First-principles data

BaCdO$_2$ (space group P4/nmm, #129), on the lattice of BaZnO2
functional: r2SCAN
computed smallest direct gap: 2.862 eV

C$_4$F$_4$S$_3$ (space group P$\bar{1}$, #2)
functional: r2SCAN+D3(BJ)
computed smallest direct gap: 2.441 eV